Task: estimate the revTPSS result for Ir1 Pb2 [Fm-3m, #225].
Answer: density of states within about 0.4 eV of the Fermi level 0.446 states/eV per atom

Task: estimate the TASK result for SiSe2 (silicon diselenide) [Pa-3, #205].
Answer: density of states within about 0.4 eV of the Fermi level 0.261 states/eV per atom

Task: estimate the LDA result for hcp silver.
Answer: density of states within about 0.4 eV of the Fermi level 0.266 states/eV per atom, highest zone-centre vibration of the computed cell 200.4 cm⁻¹, Drude plasma energy (mean over directions) 9.285 eV, Drude plasma energy (in the basal plane) 9.259 eV, Drude plasma energy (along c) 9.337 eV and resistivity times mean free path, ρλ (mean over directions) 8.022 10⁻¹⁶ Ω m²
When Ag (Fm-3m) is measured, the plasma energy is 9.2 eV (Drude fit with constant interband permittivity) and the plasma energy is 9 eV (approximate, Drude plasma energy).

Q: What does HSE06 give for Nb5 Ti1 [P-6m2, #187]?
A: The density of states within about 0.4 eV of the Fermi level is 0.888 states/eV per atom and the highest zone-centre vibration of the computed cell is 289.9 cm⁻¹.

Task: estimate the HSE06 result for Hf3 N2 Zn2 Zr1 [Cm, #8].
Answer: density of states within about 0.4 eV of the Fermi level 0.312 states/eV per atom and energy of mixing from Hf2ZnN and Zr2ZnN in the R-3m structure -2.503 meV/atom

Q: What does r²SCAN give for Ba4 C3 Ir2 N1 Pt2 [Fmmm, #69]?
A: The density of states within about 0.4 eV of the Fermi level is 0.374 states/eV per atom.

Task: estimate the HSE06 result for Ge1 Nb1 Si3 Ta1 [P4mm, #99].
Answer: density of states within about 0.4 eV of the Fermi level 0.235 states/eV per atom

Task: estimate the PBEsol result for Au1 Ba1 Sn3 [I4mm, #107].
Answer: density of states within about 0.4 eV of the Fermi level 0.295 states/eV per atom

Task: estimate the optB88-vdW result for Al1 Ba1 In1 Pt1 [Cm, #8] (remark: doubtful).
Answer: density of states within about 0.4 eV of the Fermi level 0.608 states/eV per atom

Task: estimate the PBEsol result for H6 Hf1 Te3 Ti2 [Cm, #8].
Answer: density of states within about 0.4 eV of the Fermi level 0.258 states/eV per atom, highest zone-centre vibration of the computed cell 1293 cm⁻¹ and energy of mixing from HfTeH2 and TiTeH2 in the R3m structure 9.503 meV/atom

Task: estimate the r²SCAN result for Ag1 Al1 Cu1 Te3 [P1, #1] (on the lattice of AgMnAlTe3).
Answer: density of states within about 0.4 eV of the Fermi level 0.540 states/eV per atom and highest zone-centre vibration of the computed cell 288.4 cm⁻¹

Task: estimate the r²SCAN+D4 result for As6 Ga1 In3 Sb2 [P3m1, #156] (on the lattice of In3GaAl2As6).
Answer: density of states within about 0.4 eV of the Fermi level 0.269 states/eV per atom